Computed values

Within r2SCAN on HSE06 geometries, an oxygen self-interstitial (O$_{i}$) in monoclinic HfO$_2$ (charge -1, spin 1/2, about C1 symmetry, nucleus: Hf with 8 O at 2.06 to 2.31 Å, 2.1 Å from the atom with the most spin) (remark: this charge is never the stable one; the isotropic part lacks core polarization) is found to have a ¹⁷⁷Hf Fermi contact hyperfine interaction of -25.3 MHz and a dipolar ¹⁷⁷Hf hyperfine coupling constant T (A∥ = a$_{iso}$ + 2T) of -0.58 MHz.